DFT results

Fd-3m La2Hf2O7(110) on P21/c LaTaO4(100), fit 2 | r²SCAN+rVV10 | work of separation 1.31 J/m² | shortest distance across 2.10 Å | interface dipole -0.402 eV
silver indium sulfide (110) on a tetragonal barium titanate (110) substrate | r²SCAN+rVV10 | work of separation 1.21 J/m² | shortest distance across 2.20 Å | interface dipole 1.25 eV
nickel antimonide (10-11) on a Sb2Te(0001) substrate | r²SCAN+rVV10 | work of separation 1.25 J/m² | shortest distance across 2.42 Å | contact potential 0.110 eV
Fm-3m Cu(100) on I4/mmm Ca4Sb2O(001) | r²SCAN+rVV10 (remark: this method failed a lab check: work of separation) | work of separation 1.30 J/m²